{"formula": "fluorinated (-111)-oriented surface of monoclinic-phase HfO2 with fluorine at 18.3 atoms per square nanometre", "case": "one impact of a neutral 25 eV Ar atom, incident along the normal, aimed at a point 0.1 Å from the highest Hf atom, on a line that passes 0.54 Å from F 1.8 Å above the top and 0.10 Å from Hf at the top, slab at 0 K, depths below the host's highest atom, negative above it", "xc": "r2SCAN molecular dynamics", "remark": "one trajectory, not a mean", "kinetic energy of the slab (at 43.4 fs) [eV]": 12.46, "kinetic energy of the slab (at 61.1 fs) [eV]": 9.64, "kinetic energy of the slab (at 99.3 fs) [eV]": 8.90, "kinetic energy of the slab (at 117.3 fs) [eV]": 8.67, "kinetic energy of the slab (at 132.3 fs) [eV]": 8.10, "kinetic energy of the slab (at 162.3 fs) [eV]": 7.57}
{"formula": "bare (0001) surface of α-Al2O3", "case": "C atom (bonded to 3 H and Si; one of 3 alike) of intact adsorbed SiHMe3, surface concentration Γ = 0.73 nm⁻²", "xc": "r2SCAN ΔSCF on r2SCAN+rVV10 geometries", "remark": "not checked against measurements; at best metastable, as a reacted form is lower", "core-level C 1s binding-energy shift (relative to C bonded to 3 H and Si in gaseous SiHMe3) [eV]": -0.31, "initial-state part of the C 1s shift (relative to C bonded to 3 H and Si in gaseous SiHMe3) [eV]": 0.62, "final-state (screening) part of the C 1s shift (relative to C bonded to 3 H and Si in gaseous SiHMe3) [eV]": -0.93}
{"formula": "InGaZnO4 in the amorphous phase", "case": "In atom (bonded to 6 O; 3.86 Å from the defect) at an O vacancy holding one H (charge +1; as H on metal; the missing O was bonded to 2 Ga and 1 Zn; nearest metals Ga at 1.8 Å, Zn at 1.8 Å, Ga at 2.9 Å, Zn at 3.8 Å and Ga at 3.9 Å)", "xc": "LAK on r2SCAN geometries", "remark": "such values missed their lab check, which had only other elements; a learned potential made the glass", "quadrupole coupling C_Q of ¹¹⁵In [MHz]": 93}
{"formula": "silanol-terminated SiO2(101) in the α-cristobalite structure, αOH = 4.9 OH/nm² (single silanols only)", "case": "reaction O-SiMe2(NMe2)* + H2O2 → O-SiMe2(OOH)* + HNMe2 (co-reactant's ligand exchange; following O-H* + SiMe2(NMe2)2 → O-SiMe2(NMe2)* + HNMe2; the grafted Si is bonded to one O of the surface), surface supercell of 1.63 nm²", "xc": "rev-vdW-DF2//r2SCAN+rVV10", "remark": "not checked against measurements", "adsorption energy before reaction (negative if bound) [eV]": -0.70, "reaction energy (from the separated reactants to the separated products) [eV]": -0.28, "reaction energy (from the separated reactants to the separated products, at the best site found) [eV]": -0.36, "reaction energy (from the separated reactants to the adsorbed products, before desorption) [eV]": -1.29, "desorption energy of the gaseous product [eV]": 1.01}
{"formula": "pristine tungsten (110) surface", "case": "one impact of a neutral 25 eV Cl atom, incident along the normal, on a line that passes 0.87 Å from W at the top and 0.84 Å from W 2.1 Å below the top, slab at 0 K, at the moment of the greatest force on the projectile", "xc": "r2SCAN molecular dynamics", "remark": "one trajectory, not a mean", "force on the projectile [eV/Å]": 70.0, "distance from the projectile to the nearest W atom [Å]": 1.53, "depth of the projectile (below the host's highest atom, negative above it) [Å]": -1.15, "kinetic energy of the projectile [eV]": 10.18}
{"formula": "(111) face of silicon with one hydrogen atom chemisorbed on each outermost atom", "case": "gain peak (mostly the rock of CH3 bonded to N; the lower in wavenumber of 2 such) in the infrared difference spectrum (after less before, reacting groups only, field normal to the surface, 20 cm-1 line width) of the step Si-H* + Hf(NEtMe)4 → Si-Hf(NEtMe)3* + HNEtMe, simulation cell of 1.2 nm²", "xc": "r2SCAN+rVV10", "remark": "not checked against measurements; this method's intensities are noisy on Si and Ge, and weak ones by twofold or more; the product may have lower forms", "infrared intensity gained (per cell, as that of one line of the same height) [km/mol]": 9.6}
{"formula": "O adatom on the Si-terminated PtSi(011) surface", "case": "axes b < a < c, the most weakly bound atom of an adsorbed layer of 10.1 O atoms/nm² (8 per cell), with the others left on the surface, most stable site", "xc": "rev-vdW-DF2", "remark": "metastable, as a structure with a displaced host atom lies over 1 eV lower", "vibrational frequency of O in the fixed host (lowest of three modes) [cm⁻¹]": 195, "vibrational frequency of O in the fixed host (middle of three modes) [cm⁻¹]": 242, "vibrational frequency of O in the fixed host (highest of three modes) [cm⁻¹]": 818}
{"formula": "L12 Rh3Zr", "xc": "HSE", "remark": "not checked against measurements", "ballistic conductance per area (across the (001) plane) [×10¹⁵ S/m²]": 0.881, "ballistic conductance per area (across the (110) plane) [×10¹⁵ S/m²]": 0.928, "ballistic conductance per area (across the (111) plane) [×10¹⁵ S/m²]": 0.968, "ballistic conductance per area (mean over all planes) [×10¹⁵ S/m²]": 0.935}
{"formula": "Mo(PhEt)2 adsorbed on Mo(110)", "case": "PhEt: ethylbenzene", "xc": "detailed balance with unit sticking on r2SCAN+rVV10//rev-vdW-DF2", "remark": "the same calculation in rev-vdW-DF2 missed its lab check on binding energies", "log10 of the desorption rate constant in s⁻¹ (200 °C)": -8.9, "log10 of the desorption rate constant in s⁻¹ (300 °C)": -4.1, "log10 of the desorption rate constant in s⁻¹ (400 °C)": -0.8}
{"formula": "wurtzite ZnO", "sg": "P63mc", "case": "interstitial O, charge +1, spin 1/2, about C1 symmetry, nucleus: Zn with 4 O at 1.91 to 2.07 Å, 2.07 Å from the atom with the most spin", "xc": "HSE", "remark": "the isotropic part lacks core polarization", "isotropic ⁶⁷Zn hyperfine coupling a [MHz]": -8.83, "axial ⁶⁷Zn hyperfine coupling b (A∥ = a + 2b) [MHz]": 2.25}
{"formula": "beta-Si3N4", "sg": "P63/m", "case": "B on Si's site next to Hf on Si's site, charge -1, C1 but nearly Cs symmetry, local vibrational mode: the highest of 3, in a phonon gap", "xc": "HSE06 at r2SCAN's lattice", "remark": "its lab check passed, but had no case like this", "harmonic wavenumber [cm-1]": 833}
{"formula": "AlN (wurtzite)", "case": "(0001)-oriented film, ε = +2% (biaxial), monodomain", "xc": "GGA-PBEsol", "remark": "not checked against measurements", "piezoelectric constant e33 [C/m²]": 2.00, "piezoelectric constant e31 [C/m²]": -0.54, "piezoelectric constant e15 [C/m²]": -0.21, "piezoelectric constant e31,f of a clamped film [C/m²]": -1.25}